DFT results

* Ru (P63/mmc), impurity-diffusion jump of one antimony atom into a neighboring ruthenium vacancy, hop length 2.7 Å, hop vector (1, 1, 0) in units of the lattice vectors a, b, c: RPBE + a wind-force scattering model (remark: the same calculation in r2SCAN missed its lab check; its sign is often wrong in transition metals) electron-wind coefficient K = Z*_wind ρ for current along the jump (negative for a push along the electron flow) 109 μΩ cm